DFT results

Q: What does DFT-HSE06 give for Si dangling bond with two Si and one O back bonds near the interface of Si(001) with a HfO₂/SiO₂ stack (0.5 Å into the Si from interface 4, the lower (001) face of Si against SiO2, total charge 0, reaction: among the atoms of Si-H + HF, a step that breaks Si-H, O-H and Hf-F and forms Si-F, Hf-H and H-H) (remark: one path at one site in one model; a more direct path may be much lower; not checked against measurements)?
A: The reverse barrier is 2.57 eV.